According to r2SCAN meta-GGA, Mn5Mo in No. 12 (remark: doubtful) has a heat of formation of 0.11 eV atom⁻¹.

At the HSE06+D3(BJ) level, Rh3P3ICl5 in No. 157 shows a heat of formation of -0.89 eV atom⁻¹.